r²SCAN run on ZnIr2Zr (P4/mmm) finished: shear modulus = 83.6 GPa, Young's modulus = 222 GPa, Poisson ratio = 0.33, density = 14.5 g/cm³, hydrostatic bulk modulus = 219 GPa, universal anisotropy index = 0.63
r²SCAN run on PdNdGe2 (Cmcm) finished: shear modulus = 37.7 GPa, Young's modulus = 101 GPa, Poisson ratio = 0.33, density = 8.04 g/cm³, hydrostatic bulk modulus = 99.1 GPa, universal anisotropy index = 0.27
r2SCAN+rVV10 run on K3SiTe3 (C2/m) finished: shear modulus = 10.6 GPa, Young's modulus = 26.4 GPa, Poisson ratio = 0.25, density = 3.43 g/cm³, hydrostatic bulk modulus = 17.3 GPa, universal anisotropy index = 0.64; vs measured: density = 3.37 g/cm³ (monoclinic, calculated from X-ray cell)
r²SCAN run on NbMnCuS4 (Imma) finished: shear modulus = 31.9 GPa, Young's modulus = 84.7 GPa, Poisson ratio = 0.33, density = 4.37 g/cm³, hydrostatic bulk modulus = 79.9 GPa, universal anisotropy index = 0.61